Calculated properties

| formula | space group | case | theory | result |
|---|---|---|---|---|
| ZnCo2O3 | Cc | - | r²SCAN | volume 11.7 Å³ per atom |
| CsTl4F5 | I4/m | - | GGA-PBE | net magnetic moment 0.00 μB per atom |
| Zr3OS | Cmcm, orthorhombic | - | GGA-PBE | net magnetic moment 0.00 μB per atom |
| TlMnF3 | Pm-3m, cubic | - | r²SCAN+U | formation energy -2.58 eV per atom |
| LiMgBO3 | C2/c | - | PBE0 | formation energy -2.62 eV per atom |
| PbCoIO6 | P312, trigonal | - | HSE | calculated least direct gap 3.54 eV |
| K2Sr(SO4)2 | R-3m | - | DD-r²SCANH with spin-orbit coupling | calculated band gap 10.53 eV |
| Th2UO6 | P-3m1, trigonal | temperature: 2400 | PET-OMat | mean linear thermal expansion from 300 K to 2400 K in dynamics under a universal potential 17.5 10⁻⁶/K; largest less least expansion among the cell's axes, from 300 K to 2400 K, in dynamics under a universal potential 2.0 10⁻⁶/K |
| LaMgIrIn4 | P4/mmm, tetragonal | - | r²SCAN | bulk modulus 75 GPa |
| UTa4C5 | P63/mmc, hexagonal | - | r²SCAN | formation energy -0.66 eV per atom |
| Na2TiN2 | I-42d, tetragonal | - | HSE | volume 13.4 Å³ per atom |
| Li3MnIrO5 | C2/m | - | r²SCAN | density 6.50 g/cm³; energy above competing phases 84 meV/atom; cohesive energy 4.74 eV/atom |
| RbCoO2 | Pna21 | - | HSE | volume 16.7 Å³ per atom |
| SrGe2 | Cmcm, orthorhombic | - | r²SCAN | formation energy -0.34 eV per atom |
| inverse trirutile Cr2WO6 | - | - | HSE | calculated band gap 2.89 eV |
| Lu2CoIn | Fm-3m, cubic | spin-paired calculation | r²SCAN | formation energy -0.17 eV per atom |